Calculated properties

crystal; symmetry; case; functional; minimum optical phonon frequency ω_min at the Γ point (imaginary modes negative) [cm-1]
SnO; Pmn21; -2% (010) biaxial strain; r2SCAN+rVV10; 103.0
GeCl2; -; sheet; PET-OMAD-S (machine-learned potential); 41.29
ZrPdSi2; Pmc21; -; PET-OMat-S (machine-learned potential); 70.29
SnSi5Ge6; C2; -; PET-MAD-S 1.6 (machine-learned potential); 78.53
α-MoSi2; I4/mmm; +0.75% (110) biaxial strain; PBE; 253.3
ordered InSb0.5As0.5; P-4m2; uniaxial strain ∥ [001]: +3%; r2SCAN; 38.15
wurtzite SiC; -; -1.5% (0001) biaxial strain; CHGNet 0.3.0 (machine-learned potential); 177.7
C; -; nanosheet, +3.2% equibiaxial in-plane strain; PET-OMat-S (machine-learned potential); 868.7
TlGaSSe; P-6m2; -; LDA; 15.92
MgZnO2; P-4m2; +0.5% biaxial strain in the (001) plane; LDA; 186.0
ordered InSe0.5S0.5; R3m; uniaxial strain ∥ [0001]: +1.5%, transverse dimensions constant; PET-OMat-S+D3(BJ) (machine-learned potential); 48.22
Cs2CdS2O6; R-3m; -; BLYP; 73.93